Calculated properties

With DFT-PBEsol, we obtain for MgHg₂F₆ (P3̄1m) a second-order elastic constant C44 of 16.38 GPa, a v_L (polycrystal) of 3.804 km s⁻¹ and a reciprocal of the direction-averaged inverse hole effective mass of 1.776 m_e. With rVV10, we obtain for WZrSTe₃ (P3m1) a second-order elastic constant C44 of 15.31 GPa and a Voigt-Reuss-Hill Poisson ratio ν_VRH of 0.263. Calculations on Mg₆SnAl (P4/mmm) with SevenNet-l3i5 (machine-learned potential) yield a second-order elastic constant C44 of 5.63 GPa, a Voigt-Reuss-Hill Poisson ratio ν_VRH of 0.412, a v_L (polycrystal) of 4.359 km s⁻¹, a transverse sound velocity v_t of the polycrystalline aggregate of 1.683 km s⁻¹ and a θ_D^el of 203.1 K. With PET-MAD-S 1.6 (machine-learned potential), we obtain for AgCuBi (I4/mmm) a second-order elastic constant C44 of 14.93 GPa, a Voigt-Reuss-Hill Poisson ratio ν_VRH of 0.384, a v_L (polycrystal) of 3.056 km s⁻¹, a transverse sound velocity v_t of the polycrystalline aggregate of 1.326 km s⁻¹ and a θ_D^el of 163.9 K. With SevenNet-0 (machine-learned potential), we obtain for Hf₄MnGa (P4/mcc) a second-order elastic constant C44 of 20.96 GPa, a Voigt-Reuss-Hill Poisson ratio ν_VRH of 0.403, a v_L (polycrystal) of 3.523 km s⁻¹, a transverse sound velocity v_t of the polycrystalline aggregate of 1.418 km s⁻¹ and a θ_D^el of 177.9 K. Calculations on FePt₆Au (P4/mmm) with MACE-MPA-0 (machine-learned potential) yield a second-order elastic constant C44 of 81.36 GPa, a Voigt-Reuss-Hill Poisson ratio ν_VRH of 0.365, a v_L (polycrystal) of 4.060 km s⁻¹, a transverse sound velocity v_t of the polycrystalline aggregate of 1.871 km s⁻¹ and a θ_D^el of 251.6 K. Experimentally, Fe3B (amorphous) has a Poisson's ratio of 0.32 (293 K). Calculations on Fe₃B (I4̄2m) with MACE-MPA-0 (machine-learned potential) yield a second-order elastic constant C44 of 112.7 GPa, a Voigt-Reuss-Hill Poisson ratio ν_VRH of 0.277, a v_L (polycrystal) of 6.628 km s⁻¹, a transverse sound velocity v_t of the polycrystalline aggregate of 3.683 km s⁻¹ and a θ_D^el of 573.6 K. With MACE-MPA-0 (machine-learned potential), we obtain for Hg2SiTe4 (I-42m) a second-order elastic constant C44 of 16.22 GPa, a Voigt-Reuss-Hill Poisson ratio ν_VRH of 0.205, a v_L (polycrystal) of 2.237 km s⁻¹, a transverse sound velocity v_t of the polycrystalline aggregate of 1.363 km s⁻¹ and a θ_D^el of 135.6 K. With MACE-MPA-0 (machine-learned potential), we obtain for SrTaSbO₆ (P312) a second-order elastic constant C44 of 30.21 GPa, a Voigt-Reuss-Hill Poisson ratio ν_VRH of 0.285, a v_L (polycrystal) of 4.794 km s⁻¹, a transverse sound velocity v_t of the polycrystalline aggregate of 2.631 km s⁻¹ and a θ_D^el of 353.4 K. With MACE-MPA-0 (machine-learned potential), we obtain for MoAu₈ (I4/mmm) (remark: doubtful: it relaxed to a cell whose proportions differ from the given one's by over 8%) a second-order elastic constant C44 of 38.52 GPa, a Voigt-Reuss-Hill Poisson ratio ν_VRH of 0.410, a v_L (polycrystal) of 3.152 km s⁻¹, a transverse sound velocity v_t of the polycrystalline aggregate of 1.230 km s⁻¹ and a θ_D^el of 158.9 K. Calculations on SrRh₂O₆ (P3̄1m) with MACE-MPA-0 (machine-learned potential) yield a second-order elastic constant C44 of 22.95 GPa, a Voigt-Reuss-Hill Poisson ratio ν_VRH of 0.330, a v_L (polycrystal) of 4.961 km s⁻¹, a transverse sound velocity v_t of the polycrystalline aggregate of 2.499 km s⁻¹ and a θ_D^el of 343.1 K. With r²SCAN+rVV10, we obtain for Ca₂MnI₆ (P3̄1m) a second-order elastic constant C44 of 4.73 GPa, a largest local magnetic moment (spin contribution) of 4.486 Bohr magnetons and a Voigt-Reuss-Hill Poisson ratio ν_VRH of 0.251.